Hg₂GeTe₄ in I4̄, (100) in-plane biaxial strain of -3% | DFT-r2SCAN | volume 32.6 Å3/atom
rhombohedral BiFeO3 in R3c, +2.25% shear strain between [1-100] and [0001] | DFT-PBEsol | magnetic moment per atom 0.00 μ_B/atom; vs experimental value: BiFeO3 (perovskite): saturation moment per atom = 0.01 μB (in a saturating field, 5 K, weak ferromagnetism of canted antiferromagnet, epitaxial film, SQUID magnetometry)
Ta₃MoN₂ in P3m1, (0001) in-plane biaxial strain of +3% | DFT-HSE06 | volume 13.4 Å3/atom
Cd₅Cu in Pmmm | WC | theoretical band-gap energy 0.00 eV
ZnAt₂ in P6₃mc | DFT-HSE06 | theoretical band-gap energy 2.06 eV
GdSbO₄ in P2/c | DFT-HSE06 | theoretical band-gap energy 3.94 eV
RuIrO₄ in Pmn2₁ | DFT-r2SCAN | maximum distance from O to its first-shell neighbors 1.999 Å
Hf3S4SeTe in P3m1, -0.8% biaxial strain in the (0001) plane | LAK | D(E) averaged from about 0.2 eV below to about 0.2 eV above E_F 0.185 states/eV per atom